Crystal; Space group; Method; DOS near EF (about ±0.2 eV) [states/eV per atom]; Average electron speed at the Fermi level [10⁵ m/s]
hcp Cu; P63/mmc; r2SCAN; 0.308; 10.46